CoNi3Se4 (space group P-43m, cubic), -0.5% biaxial strain in the (110) plane; DFT (PBEsol) (remark: doubtful: differences from other cells or methods may come from unequal k-meshes, smearings or other settings); E_MCA (positive: easy axis, negative: easy plane) 0.000 meV per atom; magnetocrystalline anisotropy constant K (K > 0 for an easy axis) 0.001 MJ/m³
CaCoSb2 (space group P4/nmm), at 8 GPa; DFT-LDA (remark: doubtful: differences from other cells or methods may come from unequal k-meshes, smearings or other settings); E_MCA (positive: easy axis, negative: easy plane) 0.010 meV per atom; magnetocrystalline anisotropy constant K (K > 0 for an easy axis) 0.086 MJ/m³
Co2Pd2Cu (space group I4mm); DFT-LDA (remark: doubtful); E_MCA (positive: easy axis, negative: easy plane) -0.079 meV per atom; magnetocrystalline anisotropy constant K (K > 0 for an easy axis) -1.059 MJ/m³
TaMnPd2 (space group I4/mmm, tetragonal); DFT (PBEsol) (remark: not the ground state; doubtful); E_MCA (positive: easy axis, negative: easy plane) -0.966 meV per atom
CoCu3 (space group Cmmm, orthorhombic); optPBE-vdW (remark: doubtful); E_MCA (positive: easy axis, negative: easy plane) 0.060 meV per atom; magnetocrystalline anisotropy constant K (K > 0 for an easy axis) 0.870 MJ/m³
VFeCoRh (space group Pmmm, orthorhombic); DFT (PBEsol) (remark: doubtful); E_MCA (positive: easy axis, negative: easy plane) -0.018 meV per atom
RhCo2Ni (space group Pmm2, orthorhombic), +0.75% biaxial strain in the (001) plane; DFT (PBEsol) (remark: doubtful: the differences between the cells may be largely numerical noise or rounding); E_MCA (positive: easy axis, negative: easy plane) -0.017 meV per atom; magnetocrystalline anisotropy constant K (K > 0 for an easy axis) -0.233 MJ/m³
MnPt2Al (space group Cmmm, orthorhombic), +2% biaxial strain in the (010) plane; rVV10 (remark: not the ground state; doubtful); E_MCA (positive: easy axis, negative: easy plane) -0.345 meV per atom; magnetocrystalline anisotropy constant K (K > 0 for an easy axis) -3.627 MJ/m³